Interstitial O in α-quartz SiO2 (space group P3221) (charge 0, atom: Si with 4 O at 1.61 to 1.62 Å, 4.3 Å from the defect) was studied in PBEsol ΔSCF on r2SCAN geometries (remark: such values missed their lab check; the frozen core may make Si's shifts 10 to 20% too large), where its Si 2p core-level binding energy shift from the defect-free crystal equals 0.09 eV.
A Si atom (bonded to 4 O at 1.59 to 1.78 Å; 1.7 Å from the defect's centre; 4.7 Å into the amorphous Si4O5N2 from the interface) at an N vacancy (charge +1; 3.7 Å into the amorphous Si4O5N2 from the interface) in a stack of Si$_{4}$O$_{5}$N$_{2}$/Si(001) interface was studied in r2SCAN ΔSCF on HSE06 geometries (remark: atoms' shifts narrowly missed their lab check; one small model of the interface; atoms move off their sites; the frozen core made Si's shifts 12% too large in test molecules), where its Si 2p binding energy shift with respect to the same atom without the defect equals 1.70 eV.